First-principles data

Te4 Ti1 Zr1 (P2/m) by LDA (remark: doubtful) => electronic DOS in a window of about ±0.2 eV centered on the Fermi energy 0.377 states/eV per atom